| Compound | Space group | Functional | Result |
|---|---|---|---|
| Cu₅NiZn | Cm | DFT (r2SCAN) | field gradient Vzz (Zn) -0.94 ×10²¹ V/m²; field gradient's asymmetry (Zn) 0.08; quadrupole coupling size (Zn) 2.78 MHz; highest NQR line (Zn) 0.833 MHz |
| AlPt | C2/m | DFT (r2SCAN) | field gradient Vzz (Al) -1.33 ×10²¹ V/m²; field gradient's asymmetry (Al) 0.11; quadrupole coupling size (Al) 4.73 MHz; highest NQR line (Al) 1.42 MHz |
| LaSr₄Zn₅ | P4/mmm | DFT (r2SCAN) | field gradient Vzz (La) 4.16 ×10²¹ V/m²; field gradient's asymmetry (La) 0.00; quadrupole coupling size (La) 20.7 MHz; highest NQR line (La) 4.44 MHz |
| CeCoGeH | P4/nmm | DFT (r2SCAN) | field gradient Vzz (Co) -3.64 ×10²¹ V/m²; field gradient's asymmetry (Co) 0.02; quadrupole coupling size (Co) 37.0 MHz; highest NQR line (Co) 7.92 MHz; field gradient Vzz (Ge) 4.34 ×10²¹ V/m²; field gradient's asymmetry (Ge) 0.11 |